Simulation summary

Formula & Symmetry & Case & Theory & Remark & Result \\
\hline
non-crystalline In2O3 & - & O atom (of a hydroxyl; neighbours In at 2.16 Å (which has 6 O), In at 2.28 Å (5 O), In at 2.40 Å (6 O); H at 1.028 Å; 1.03 Å from the defect) at interstitial H (charge -1; as a hydroxyl; nearest metals In at 2.3 Å, In at 2.7 Å, In at 2.7 Å, In at 2.8 Å and In at 3.1 Å) & r2SCAN ΔSCF & a learned potential made the glass; it may ionize in a larger cell; metals trap two of the electrons, and in HSE06 such forms are almost never as stable as charge +1; includes a lasting rearrangement of the glass; without the cell's charged background, about 0.2 eV higher per unit of positive charge & O 1s chemical shift in binding energy, referenced to the average of all O sites in the defect-free film 0.48 eV \\
α-aluminium oxide & R-3c, #167 & La–Mg complex (La_Al–Mg_Al), charge -1, atom: O with 2 Al at 1.78 to 1.89 Å, 1 Mg at 2.00 Å and 1 La at 2.12 Å, 2.0 Å from the defect & r2SCAN ΔSCF & such values missed their lab check & O 1s core-level shift relative to the perfect crystal -1.43 eV; initial-state contribution to the O 1s core-level shift relative to the perfect crystal -1.29 eV; final-state contribution to the O 1s core-level shift relative to the perfect crystal -0.14 eV \\
TMS-silylated amorphous SiO2 with 2.1 O-SiMe3 and 2.1 OH per nm² & - & O atom (in O2; bonded to O, and to Si of the surface) of reacted O2 (turned into CH3O2 (with CH3 from the slab, on Si)), θ = 0.69 nm⁻² & PBEsol ΔSCF on r2SCAN+rVV10 geometries & not checked against measurements; one small patch, and a learned potential made the glass; the surface is metastable, as it has a lower form; other products may be lower & shift in O 1s core ionisation energy relative to oxygen attached to 2 H in H2O gas -2.24 eV \\
non-crystalline Ga2O3 & - & O atom (of those within 4 Å) whose 1s level changes most at an O vacancy (charge +2) & HSE06 ΔSCF on r2SCAN geometries & not checked against measurements; a learned potential made the glass; without the cell's charged background, about 0.2 eV higher per unit of positive charge; some sites aren't minima in HSE06; some sites include a lasting rearrangement of the glass & average O 1s binding energy shift of 39 sites with respect to the O average in the defect-free film 0.35 eV; O 1s core-level binding energy shift relative to the O average in the defect-free film (minimum over 39 sites) -1.19 eV; ΔBE(O 1s) relative to the O mean in the defect-free film (max of 39 sites) 1.18 eV; average O 1s binding energy shift of the 34 O atoms coordinated by 3 Ga, with respect to the O average in the defect-free film 0.43 eV; average O 1s binding energy shift of the 3 O atoms coordinated by 4 Ga, with respect to the O average in the defect-free film 0.36 eV \\
Mo(110), with half a layer of O in threefold hollows (2×1) & - & O atom (in ClMoO2; bonded to Mo, and to Mo of the surface) of the adsorbed product of the step MoO2Cl2 → MoO2Cl* + Cl*, coverage 0.89 per nm² & PBEsol ΔSCF on r2SCAN+rVV10 geometries & not checked against measurements; the product may have lower forms & BE(O 1s) + Φ(adsorbate-free surface) − BE(O 1s, O bonded to Mo in MoO2Cl2 gas) -2.96 eV \\
amorphous In-Ga-O with In:Ga = 1:2 & - & O atom (neighbours Ga at 1.92 Å (which has 5 O), In at 2.13 Å (6 O), In at 2.14 Å (6 O), In at 2.38 Å (6 O)), quenched sample no. 3, free of defects & r2SCAN ΔSCF & not checked against measurements; a learned potential made the glass & O 1s chemical shift in binding energy, referenced to the average of all O sites in the defect-free film -0.45 eV \\
amorphous In-Zn-O with In:Zn = 1:5 & - & O atom (neighbours Zn at 1.94 Å (which has 4 O), Zn at 1.95 Å (3 O), Zn at 2.02 Å (4 O), Zn at 2.11 Å (4 O); 3.54 Å from the defect) at an O vacancy holding one H (charge -1; as H on metal; the missing O was bonded to 1 In and 3 Zn; nearest metals Zn at 1.9 Å, Zn at 2.0 Å, Zn at 2.1 Å, In at 2.6 Å and Zn at 3.1 Å) & HSE06 ΔSCF on r2SCAN geometries & not checked against measurements; a learned potential made the glass; metals trap two of the electrons, and in HSE06 such forms are almost never as stable as charge +1; without the cell's charged background, about 0.2 eV higher per unit of positive charge & O 1s chemical shift in binding energy, referenced to the average of all O sites in the defect-free film -0.31 eV \\